{"compound": "paraelectric Sn2P2S6", "method": "perturbation theory (r2SCAN)", "ion-clamped dielectric constant passed to AMSET": 7.8}
{"compound": "Ge2SiAs3", "space_group": "C2/m, monoclinic", "method": "r2SCAN+rVV10", "mass density [g/cm³]": 4.70, "formation energy with respect to competing phases [meV atom⁻¹]": 2}